Computed values

crystal, space group, system, functional, remark, result
Ta5W3, R32, uniaxial strain ε = -1% along [0001], r²SCAN+rVV10, -, density of states within about 0.2 eV of the Fermi level 0.954 states/eV per atom
UPt4Au, F-43m, -, MS1, -, density of states within about 0.2 eV of the Fermi level 0.774 states/eV per atom; spin polarisation near the Fermi level 65.67 %; largest spin moment on one atom 1.632 μB
Ge2H6O2Se, Cmcm, -, rVV10, -, energy of formation 0.00 eV per atom
C8H10ClNO, P-1, -, LDA, doubtful, hole mass (harmonic mean over directions) 3.060 m_e